Calculated properties

Task: estimate the optB88-vdW//rev-vdW-DF2 result for SiH2I adsorbed on Si-terminated Mo3Si(110) precovered with 5.9 I per nm² (1.35 nm² cell) (remark: the same calculation in rev-vdW-DF2 missed its lab check on clean surfaces).
Answer: formation energy (against SiH4(g), HI(g) and H2(g)) -0.33 eV

Task: estimate the rev-vdW-DF2 result for c-C(CHC)CHCHCHCH on RuAl(110) with mixed Al/Ru termination (remark: this method missed its lab check).
Answer: formation energy (against CH4(g) and H2(g)) 6.62 eV